First-principles data

1. HfZr5N6 [P-6m2], +1.2% biaxial strain in the (10-10) plane: PET-MAD-S 1.6 (machine-learned potential) volume 12 Å^3/atom
2. tetragonal Fe2CuSr3O6 [P4/mmm], (001) biaxial strain, ε = +1.6%: PET-OMat-S (machine-learned potential) volume 14 Å^3/atom
3. Cd2LaTaN4 [I-4m2], at 3 GPa: GGA-PBEsol volume 14 Å^3/atom
4. orthorhombic Ni3Ru5 [Pmm2], (001) biaxial strain, ε = -1.2%: PET-OMat-S (machine-learned potential) volume 13 Å^3/atom